Calculated properties

- Ga<sub>5</sub>La<sub>3</sub> (space group Cmcm, No. 63): DFT-r2SCAN average interband dielectric loss factor ε″ over the 800–2500 nm band 31
- NiSnP (space group P21/c): DFT-r2SCAN average interband dielectric loss factor ε″ over the 800–2500 nm band 29
- RuScAs (space group P-62m, No. 189): DFT-r2SCAN average interband dielectric loss factor ε″ over the 800–2500 nm band 13
- CrFeB2 (space group Amm2): DFT-r2SCAN average interband dielectric loss factor ε″ over the 800–2500 nm band 30
- GaTaHf (space group Fmmm, No. 69): DFT-r2SCAN average interband dielectric loss factor ε″ over the 800–2500 nm band 31
- ZnAu<sub>6</sub>Cu<sub>5</sub> (space group P2/m, No. 10): DFT-r2SCAN average interband dielectric loss factor ε″ over the 800–2500 nm band 7.3
- ZnAuBa<sub>2</sub> (space group P4/mmm, No. 123): DFT-r2SCAN average interband dielectric loss factor ε″ over the 800–2500 nm band 17
- Y4PdTe2Se (space group P2/m): r2SCAN+rVV10 average interband dielectric loss factor ε″ over the 800–2500 nm band 19
- Ag2GeTe4 (space group I-42m): r2SCAN+rVV10 average interband dielectric loss factor ε″ over the 800–2500 nm band 16
- Ag<sub>7</sub>Pd<sub>5</sub> (space group C2/m, No. 12): DFT-r2SCAN average interband dielectric loss factor ε″ over the 800–2500 nm band 22
- MgCuAu4 (space group C2/m): DFT-r2SCAN average interband dielectric loss factor ε″ over the 800–2500 nm band 26
- CuLa<sub>2</sub>N (space group Cmcm, No. 63): DFT-r2SCAN average interband dielectric loss factor ε″ over the 800–2500 nm band 16
- VSe<sub>2</sub> (space group R-3m, No. 166): r2SCAN+rVV10 average interband dielectric loss factor ε″ over the 800–2500 nm band 14
- Y2C (space group P63/mmc): DFT-r2SCAN average interband dielectric loss factor ε″ over the 800–2500 nm band 10
- AlZn<sub>17</sub>Y (space group R3m, No. 160): DFT-r2SCAN average interband dielectric loss factor ε″ over the 800–2500 nm band 78
- Co<sub>2</sub>LaB<sub>2</sub>N (space group I4/mmm, No. 139): DFT-r2SCAN average interband dielectric loss factor ε″ over the 800–2500 nm band 28